Calculated properties

compound, space group, system, functional, remark, result
cubic Ca3NF3, "Pm-3m, No. 221", -, PBE, -, m_e* 0.48 m_e
orthorhombic CoNi2Cu4, "Imm2, No. 44", uniaxially strained by +0.75% along [010], PBE, -, atomic volume 11.5 Å³/atom
tetragonal NaBiZr2O6, "P4mm, No. 99", -, HSE06, -, calculated VBM–CBM gap 4.17 eV
HfCrN2, P-6, -, PBE, -, ΔE_f -0.99 eV/atom
orthorhombic FeSb2, "Pnnm, No. 58", relaxed from the Pnnm structure, rVV10, doubtful, DOS near E_F (about ±0.2 eV) 0.536 states/eV per atom
orthorhombic TiPtSi2, "Pmn21, No. 31", -3% biaxial strain parallel to (100), PBE, -, "DOS near E_F (about ±0.2 eV) 0.478 states/eV per atom; elastic strain energy 17.61 meV per atom; average in-plane normal stress (+ tensile, − compressive) -6.741 GPa"
Sn3N4, I-43d, -, PBE, -, lowest optical-branch frequency at the BZ center (negative for an imaginary mode) 76.20 cm⁻¹
WSeTe, -, "free-standing 2D crystal, uniaxial strain of +1% in the sheet plane, transverse to the shortest primitive vector", PBEsol, -, electron affinity (EA) 3.47 eV
tetragonal ordered PbZr0.5Hf0.5O3, "I4mm, No. 107", -, WC, -, direction-averaged hole mass m_h (harmonic mean) 0.564 m_e
tetragonal Pd3As, "I-4, No. 82", "+2% (001) biaxial strain, out-of-plane dimension fixed", PET-MAD-S 1.6 (machine-learned potential), -, "elastic strain energy 10.79 meV per atom; average in-plane normal stress (+ tensile, − compressive) 5.341 GPa"
rutile-type CaBr2, -, uniaxially strained by +1% along [110], HSE06@PBE, -, calculated minimum direct band gap 5.790 eV
TiGe, P63/mmc, -, LDA, doubtful, ⟨v_F⟩ 3.263 10⁵ m/s